DFT results

C solute atom in the Σ9 (221)/[1$\bar{1}$0] symmetric tilt GB of face-centred cubic Rh, one impurity atom per 0.87 nm² | r²SCAN (remark: not checked against measurements; the host has moments that may be an artifact) | segregation energy of the interstitial solute to the free surface, referenced to an interstitial site in bulk Rh, most favourable site on either fracture surface (negative favours segregation): -0.96 eV